DFT results

- La2FeAlO6 (space group P4/mmm): PET-OMat-S (machine-learned potential) elastic stiffness constant C44 116.2 GPa
- BaAu2Se4 (space group I4_1/a, tetragonal): DFT-PBEsol average electron effective mass 0.92 m_e
- Ga5AlBi6 (space group Cm, monoclinic): PET-OMat-S (machine-learned potential) (remark: without LO-TO splitting) highest Γ-point phonon frequency 263 cm^-1
- beta-Ge3N4 (space group P6_3/m, hexagonal), (0001) in-plane biaxial strain of +3%: PW91 average electron effective mass 0.21 m_e
- TlCuTiN2 (space group P-4m2): BLYP formation enthalpy -0.5 eV atom⁻¹
- ordered CdTe0.5Se0.5 (space group P-4m2, tetragonal): DFT-r2SCAN hole effective mass (harmonic mean over directions) 0.215 m_e
- ordered Sn0.5Ge0.5P (space group R3m, rhombohedral): r²SCAN+rVV10 average electron effective mass 0.31 m_e
- Ca2Fe2O5 (space group Cc, monoclinic): PBE+U unit-cell parameter a 15.81 angstrom, unit-cell parameter b 5.669 angstrom, lattice parameter c 5.477 angstrom, ∠(a, c) of the conventional cell 110.3 °
- BiSbSe3, sheet: PET-OMat-S+D3(BJ) (machine-learned potential) frequency of the lowest Γ-point optical mode (negative values denote imaginary frequencies) 46.34 cm^-1
- NaAlBr4 (space group Cmmm, orthorhombic): PBE+D3(BJ) crystal density 3.745 g/cm^3, mean nearest-neighbor separation 2.546 angstrom, unit-cell parameter a 8.956 angstrom, unit-cell parameter b 9.498 angstrom, lattice parameter c 3.853 angstrom, mean distance d_avg of the 4 nearest atoms from the Na site 2.810 angstrom
- Sc5AlN6 (space group P4/mmm, tetragonal): DFT-r2SCAN frequency of the lowest Γ-point optical mode (negative values denote imaginary frequencies) -136.7 cm^-1
- BiSbTe3, sheet, +0.5% biaxial strain in its plane: PBE0@PBE computed direct band gap 1.938 eV
- B2 CuZr, (111) in-plane biaxial strain of +3%: DFT-PBEsol computed electronic band gap 0.0 eV
- HfZrSnO6 (space group P3m1), at 5 GPa: DFT-PBE hole effective mass (harmonic mean over directions) 0.991 m_e
- CSi3 (space group P-4m2, tetragonal), applied [100]–[001] shear of +2.25%: DFT-PBE N(EF) 0.115 states/eV per atom, E_strain 2.622 meV per atom, tangential stress 2.513 GPa
- Mg4Zn3O7 (space group Cm, monoclinic), under uniaxial strain of -3% in the [001] direction: DFT-PBEsol d_max from Mg to its first coordination shell 2.112 angstrom, average transverse strain 0.729 %
- CdZn2S2Se (space group Imm2): DFT-PBEsol (remark: doubtful) static εr 10
- ScCu2InO4 (space group C2/m, monoclinic), (010) in-plane biaxial strain of +3%: DFT-r2SCAN average electron effective mass 0.51 m_e
- C54-TiSi2, P = 12 GPa: PET-MAD-S 1.6 (machine-learned potential) (remark: without LO-TO splitting) highest Γ-point phonon frequency 484 cm^-1
- Hf3MoC4 (space group Pm-3m, cubic): DFT-PBEsol ν_VRH 0.214, polycrystalline P-wave velocity 6.666 km s⁻¹, aggregate shear-wave velocity VS 4.023 km s⁻¹, Debye temperature (elastic) 584.8 K
- NaTiNb2O6 (space group P4/mmm, tetragonal): MACE-MPA-0 (machine-learned potential) frequency of the lowest Γ-point optical mode (negative values denote imaginary frequencies) -194.9 cm^-1
- Co3PdB2 (space group Fmm2), +3% uniaxial strain along [001]: WC density of states within about 0.2 eV of the Fermi energy 1.178 states/eV per atom, spin polarisation of the electronic states near the Fermi level -54.40 %, largest single-site spin moment (m_max) 0.966 μB
- In3Sb (space group Pm-3m, cubic): DFT (LDA) unit-cell parameter a 4.651 angstrom, crystal density 7.697 g/cm^3, mean nearest-neighbor separation 3.288 angstrom
- Ti4C3 (space group R-3m, rhombohedral), (10-10) in-plane biaxial strain of -3%: PET-OMAD-S (machine-learned potential) mean atomic volume 12 Å^3/atom
- W5Ge3 (space group P6_3/mcm, hexagonal): DFT-PBEsol unit-cell parameter a 7.365 angstrom, lattice parameter c 5.144 angstrom, crystal density 15.63 g/cm^3, mean nearest-neighbor separation 2.549 angstrom, shortest W–neighbor distance in the first coordination shell 2.542 angstrom, d_max from W to its first coordination shell 3.202 angstrom
- Mg2ZnSe2S (space group Cmc21): DFT-r2SCAN formation enthalpy -1.3 eV atom⁻¹
- Au3Ge (space group Fm-3m), at 10 GPa: revTPSS computed electronic band gap 0.0 eV
- zinc-blende InN, P = 4.5 GPa: DFT-HSE06 computed electronic band gap 0.5 eV; vs lab value: InN (zincblende, F-43m) at ambient pressure: band gap = 0.61 eV (direct)
- Fe2Cu2InAl (space group P-6m2, hexagonal), P = 10 GPa: revTPSS net magnetization 0.7 μB per atom
- 3C-SiC (space group F-43m, cubic), under uniaxial strain of +2.4% in the [001] direction, other dimensions fixed: MACE-MPA-0 (machine-learned potential) frequency of the lowest Γ-point optical mode (negative values denote imaginary frequencies) 724.1 cm^-1
- NiAs-type PtPb, in the PtSn lattice: DFT-r2SCAN mean nearest-neighbor separation 2.748 angstrom, mean distance d_avg of the 6 nearest atoms from the Pb site 2.756 angstrom
- ordered Sn0.5Ge0.5Se2 (space group P2/m, monoclinic), under uniaxial strain of +1% in the [001] direction: PBE+D3(BJ) mean atomic volume 24 Å^3/atom